DFT results

Compound, Space group, System, Method, Result
In3Se2, R-3m, start: PBEsol, G0W0 from PBEsol, electron lifetime at 2 eV (G0W0 on PBEsol) 12.1 fs; hot-electron inelastic scattering length at 2 eV by G0W0 starting from PBEsol 8.7 nm; hole lifetime at 2 eV (G0W0 on PBEsol) 8.6 fs; inelastic mean free path λh for holes at 2 eV from one-shot GW with a PBEsol starting point 4.1 nm; hot-electron inelastic scattering length at 5 eV by G0W0 starting from PBEsol 1.6 nm
tetragonal Ga2SiTe, "I-42d, no. 122", -, HSEsol, electronic part of the relative permittivity (εel) 11.57; lowest zone-center optical phonon frequency 64 cm-1; highest zone-centre phonon wavenumber with the longitudinal-optical (LO) correction 421 cm-1
Pr2SbO2, I4/mmm, -, GGA-PBEsol, rigidity modulus 34 GPa; Young's modulus E 87 GPa
Na2CuP, Cmcm, -, r²SCAN, r2SCAN high-frequency relative permittivity 8.89